Simulation summary

Compound, Symmetry, System, Method, Remark, Result
Ba3TaSn2O9, P2/m, -, PBEsol, "doubtful: the average over energy may be far from the value at the Fermi level itself, and can even change the other way", density of states within about 0.4 eV of the Fermi level 0.115 states/eV per atom
LaPdCuGa, R3m, "(11-20) surface, 4.3 Å film", HSE12s, doubtful: it includes the strain energy of another functional's geometry, surface energy 1.08 J/m2
Ta2IrAl3, P63/mmc, "(10-10) surface, 4.4 Å film", HSE06, -, calculated band gap 0.00 eV
(11-20)-oriented rhombohedral BaSrNCl surface, No. 160, 3.9 Å film, HSE06, -, electron affinity 1.20 eV
laitakarite (Bi4Se3), No. 166, "Te substituting for Se (3-fold site), 1 in 12", LDA, -, substitution energy 0.22 eV
orthorhombic TaPt, No. 63, -, TASK, -, density of states within about 0.2 eV of the Fermi level 0.689 states/eV per atom; mean Fermi velocity 3.638 10⁵ m/s
tetragonal Pt5Pd2Zn, No. 139, "Al substituting for Pt (next to 8 Pt and 4 Zn), 1 in 25", r2SCAN, -, density of states within about 0.4 eV of the Fermi level 0.855 states/eV per atom
cubic ZrNbMn2, No. 225, "Ta substituting for Nb, 1 in 8", r2SCAN, -, density of states within about 0.4 eV of the Fermi level 0.727 states/eV per atom; spin polarisation near the Fermi level -51.22 %; largest spin moment on one atom 0.676 μB